AlCoNi(110) (space group F-43m, #216), 5.8 Å film by MACE-MPA-0 (machine-learned potential) => surface energy 1.44 J/m2